With r2SCAN+U, we obtain for the calcium thorium vanadium oxide CaThV₂O₈ [I4̄m2] a shear modulus of 43 GPa and a tensile modulus of 115 GPa. With r2SCAN+rVV10, we obtain for an interstitial C atom in Cd₅TeSe₄ [P3m1] a partial atomic volume of a single added C atom of -13.9 Å3 and a net cell magnetic moment change ΔM for one added C atom of 0.00 μ_B. With r2SCAN, we obtain for an interstitial B atom in Zr₅O₂N [C2/c] an interstitial boron binding energy of 0.62 eV, a partial atomic volume of a single added B atom of 6.0 Å3 and a net cell magnetic moment change ΔM for one added B atom of 0.00 μ_B. With HSE06, we obtain for Ga₂SiSe [I4̄2d] a calculated energy band gap of 1.78 eV. Calculations on BiSb₃Se₆ [P2₁/m] with r2SCANh yield a calculated minimum direct band gap of 1.20 eV, a density of 5.87 g/cm3 and a signed distance to the hull of all other phases (positive above) of 24 meV per atom. Calculations on the sodium tin selenide Na₂SnSe₃ [Cc] with HSE06 yield a calculated energy band gap of 2.10 eV. With the study of a defect (r2SCAN, against HSE06's band edges, with one trapped carrier's self-interaction removed), we obtain for Cu at the Zn position in zinc beryllium selenide ZnBe₃Se₄ [P4̄3m] an energy of formation of the defect with the Fermi energy at the gap centre, in the growth limit that favours it of -0.22 eV. With PBEsol, we obtain for Cu₂SnSe₂S [Cmc2₁] a shear modulus of 25 GPa and a tensile modulus of 67 GPa. Calculations on an interstitial N atom in zirconium oxide Zr₃O [R32] with r2SCAN yield an interstitial nitrogen binding energy of 3.89 eV, a partial atomic volume of a single added N atom of 0.2 Å3 and a net cell magnetic moment change ΔM for one added N atom of 0.00 μ_B. With r2SCAN+rVV10, we obtain for MgAl₈ intermetallic [I4/mmm] a net spin moment of 0.00 μB per atom. Calculations on the (331) surface of indium gallium arsenide InGa₇As₈ [F4̄3m] with r2SCAN (remark: may be polar) yield a γ_surf of 0.87 J/m^2. With r2SCAN+D4, we obtain for the yttrium carbide Y₃C₂ [P3̄m1] a sliding energy barrier of 3.27 meV/Å² and a sliding energy barrier (higher value if there are two interlayer gaps) of 3.27 meV/Å². With r2SCAN+rVV10, we obtain for the (116) surface of ZrGa₂ intermetallic [I4₁/amd] a workfunction of 4.33 eV. With r2SCAN, we obtain for the (001) surface of lanthanum nickel oxide LaNiO₂ [P4/mmm] a H₂O adsorption energy (r2SCAN) of -0.96 eV, a NH₃ adsorption energy (r2SCAN) of -0.84 eV and a r²SCAN relative adsorption energy ΔΔE_ads(H₂O − NH₃) of -0.116 eV. Calculations on the barium cadmium telluride Ba₂CdTe₃ [Pnma] with HSE06 with spin-orbit coupling where it matters, at 300 K yield a m*_DOS,h (HSE06) of 0.61 m0. Calculations on the calcium aluminum oxide Ca₃Al₂O₆ [R3] with r2SCAN+rVV10 yield a density of 2.99 g/cm3, a signed distance to the hull of all other phases (positive above) of 77 meV per atom and an E_coh of 6.11 eV atom⁻¹. Measurements on Ca3Al2O6 (cubic, Pa-3) find a density of 3.04 g/cm³ (298 K). Calculations on ScTe₇S₁₆ [R3̄m] with HSE06+D3 yield an E_form of -0.08 eV atom⁻¹. With an optimally tuned hybrid (PBE-based, with a spin-orbit correction), we obtain for CsK(ClO₄)₂ [P2₁/m] a calculated energy difference ΔEg between the smallest direct and fundamental band gaps using the optimally tuned (OT) hybrid of 0.00 eV. With r2SCAN, we obtain for the zirconium tantalum aluminum carbide ZrTa₂AlC₂ [P6₃/mmc] a volume per atom of 13.9 A^3/atom. With r2SCAN, we obtain for the zirconium bismuth telluride Zr₃Bi₂Te [Cmcm] a shear modulus of 60 GPa and a tensile modulus of 148 GPa. Calculations on the (112) surface of titanium nickel germanide TiNi₆Ge [P4/mmm] (NSP calculation) with r2SCAN yield a γ_surf of 2.13 J/m^2. Calculations on Cu₂CdGeSe₂S₂ [C2] with HSE06 yield a hole Fermi surface complexity factor (HSE06) of 1.3, a smallest principal hole effective mass (HSE06) of 0.43 m0, a largest eigenvalue of the HSE06 hole effective mass tensor of 1.31 m0, a min[E_VB1(k) − E_VB2(k)] for the top two valence bands near the VBM (HSE06) of 0.04 eV, an assured hole Fermi surface complexity factor (HSE06) of 1.3 and an assured hole DOS mass mdh calculated with the HSE06 hybrid functional of 0.79 m0. With r2SCAN, we obtain for Mn₃GaAl₂ intermetallic [Cmmm] a root-mean-square Fermi speed ⟨v_F²⟩^(1/2) of 4.60 10⁵ m/s, a plasma frequency along the a axis of 3.02 eV, an unscreened plasma frequency along b of 2.86 eV and a c-axis plasma frequency of 5.06 eV. Calculations on CoPd₈ intermetallic [I4/mmm] with r2SCAN yield an elongation of the equilibrium crystal shape of 1.03, a particle flatness (Wulff model) of 1, a dominant facet family's share of the equilibrium crystal shape (ECS) area of 56 %, a ⟨γ⟩_Wulff of 1.634 J/m^2, a 5 nm particle formation energy of 0.169 eV atom⁻¹ and a Wadell sphericity of the Wulff polyhedron of 0.94. With r2SCAN, against HSE06's band edges, we obtain for an interstitial Na atom in hafnium titanium oxide HfTiO₄ [P1̄] a depth of the donor charge transition level from the CBM of 0.92 eV and a deepest defect level measured from the nearest band edge of 0.92 eV. With r2SCAN+rVV10, we obtain for the beryllium nitride Be₃N₂ [P6₃/mmc] an E_form of -1.23 eV atom⁻¹. In experiments on Be3N2 (P63/mmc), the formation enthalpy is -136.5 kcal/mol (β, hexagonal, 298 K). Calculations on NaCrSi₂O₆ pyroxene with HSE06 yield a calculated minimum direct band gap of 4.96 eV, a density of 3.58 g/cm3 and a signed distance to the hull of all other phases (positive above) of -21 meV per atom. In the lab, it shows a density of 3.592 g/cm³ (ureyite, C-centered clinopyroxene, from unit cell). With an optimally tuned hybrid with spin-orbit coupling, we obtain for GaAlAsP [R3m] a calculated energy band gap of 2.26 eV. Calculations on the rubidium molybdenum selenide Rb₃Mo₁₅Se₁₇ [P6₃/m] with r2SCAN yield a compression modulus of 34 GPa. Calculations on Ag16Hg7Ge8NbS32 [P1] with r2SCAN yield a shear modulus of 13 GPa and a tensile modulus of 37 GPa. Calculations on Y2SbSe [R-3m] with r2SCAN+rVV10 yield a compression modulus of 74 GPa. With r2SCAN, we obtain for an interstitial Si atom in hafnium zirconium oxide HfZr₄O [C2/c] an interstitial silicon binding energy of -0.12 eV, a partial atomic volume of a single added Si atom of 18.3 Å3 and a net cell magnetic moment change ΔM for one added Si atom of 0.00 μ_B.